Q: What does r2SCAN give for a Cd3Mg2S3Se2(11-20) slab (R3m) (8.3 Å film)?
A: The ionization energy is 6.14 eV.

Task: estimate the LDA result for an AlInAsSb(100) slab (Pmmn) (17.5 Å film).
Answer: work function 4.29 eV

Task: estimate the HSE06 result for In2BaPo4 (I422).
Answer: calculated band gap 0.89 eV

Task: estimate the PBEsol result for a (110)-oriented surface of scandium telluride (ScTe) (P4/nmm) (5.6 Å film).
Answer: calculated band gap 0.00 eV

Task: estimate the PBEsol result for a slab model of the (100) surface of Mn2YGeSi (about 8 Å thick).
Answer: net magnetic moment 0.80 μB/atom

Q: What does PET-OMAD-S (machine-learned potential) give for a neutral Te-on-Pt antisite (site 4 of 4) in Pt2Se3Te (P3m1) (36-atom cell, from the pure elements) (remark: doubtful: it includes the strain energy of another functional's geometry)?
A: The formation energy is 1.28 eV.

Task: estimate the HSE06 result for a Mn-for-Cr substitution (Mn_{Cr}) in sodium chromium hydride (Na3CrH6) (R-3) (1 in 7) (remark: doubtful: it includes the strain energy of another functional's geometry).
Answer: substitution energy 1.13 eV

Q: What does PBEsol give for a GaInNAs(11-20) slab (P3m1) (5.6 Å film)?
A: The ionization energy is 5.15 eV.

Task: estimate the r2SCAN+SOC result for AlRbSbH (R3m).
Answer: calculated band gap 1.94 eV

Q: What does EV93 give for the (11-20) surface of TaNb2VN4 (P-6m2) (5.8 Å film)?
A: The work function is 3.65 eV.

Q: What does r2SCAN+SOC give for Al2GaInP2Sb2 (Cm)?
A: The calculated band gap is 0.29 eV.

Task: estimate the evGW0@PBEsol result for Br substituting for As in chalcopyrite ZnGeAs2 (1 in 16).
Answer: calculated widest gap near the Fermi level 0.588 eV and calculated gap between filled and empty levels 0.588 eV
In experiments on undoped ZnGeAs2 (chalcopyrite, I-42d), the band gap is 1.15 eV (at Γ).